* gaseous CrO(OH)Cl2I: ωB97X-D3(BJ) (remark: hybrids probably favor this open-shell state too much) μ_tot 1.85 D
* amorphous indium zinc oxide with an atomic In:Zn ratio of 2:1, O atom (bonded to 3 In at 2.05 to 2.09 Å), non-defective cell, melt-quench realization 5: LAK on r2SCAN geometries (remark: such values missed their lab check; a learned potential made the glass) ¹⁷O C_Q 4.80 MHz